{"compound": "t-ZrO2", "method": "GLLB-SC", "average electron effective mass [m₀]": 1.02}
{"compound": "ScLaAl2O6", "space_group": "P-3m1", "method": "DFT (PBE)", "average electron effective mass [m₀]": 0.41}
{"compound": "Hg2ZnTe3", "space_group": "C2", "system": "-1% (001) biaxial strain", "method": "GLLB-SC", "average electron effective mass [m₀]": 0.24}
{"compound": "PbCdSe2", "space_group": "P3m1", "method": "DFT-LDA", "average electron effective mass [m₀]": 0.32}
{"compound": "Ba2TiPbO6", "space_group": "Amm2", "method": "TPSS", "average electron effective mass [m₀]": 0.54}
{"compound": "Ga2AlN3", "space_group": "P3m1", "system": "under uniaxial strain of -2% in the [11-20] direction", "method": "DFT (PBEsol)", "average electron effective mass [m₀]": 0.23}
{"compound": "ordered Ga0.4Al0.6As", "space_group": "I-4m2", "method": "r2SCAN+D3(BJ)", "average electron effective mass [m₀]": 0.16}
{"compound": "Mo4SSe7", "space_group": "P3m1", "system": "-1% biaxial strain in the (0001) plane", "method": "DFT-LDA", "average electron effective mass [m₀]": 0.55}
{"compound": "2H delafossite CuGaO2", "system": "+2% (0001) biaxial strain", "method": "RPBE", "average electron effective mass [m₀]": 0.46}
{"compound": "MgGeN2", "space_group": "P3m1", "method": "DFT (PBE)", "remark": "doubtful: the gap is so narrow that the bands may be inverted", "average electron effective mass [m₀]": 0.12}
{"compound": "BaPbZr2O6", "space_group": "Pmm2", "system": "+2% (001) biaxial strain", "method": "DFT (PBE)", "remark": "doubtful", "average electron effective mass [m₀]": 0.75}
{"compound": "NaBiTi2O6", "space_group": "P4mm", "method": "DFT (PBEsol)", "remark": "doubtful", "average electron effective mass [m₀]": 0.85}
{"compound": "K2LiSb", "space_group": "Cmcm", "method": "DFT (PBE)", "average electron effective mass [m₀]": 0.16}
{"compound": "ordered In0.75Ga0.25P", "space_group": "P-43m", "system": "+2.4% (111) biaxial strain", "method": "PBE+D3(BJ)+SOC", "average electron effective mass [m₀]": 0.04}
{"compound": "cubic CsSnBr3", "system": "under uniaxial strain of +1% in the [110] direction", "method": "GLLB-SC", "average electron effective mass [m₀]": 0.19}
{"compound": "YAlO3", "space_group": "Imma", "system": "under uniaxial strain of +0.75% in the [001] direction", "method": "LAK", "average electron effective mass [m₀]": 0.81}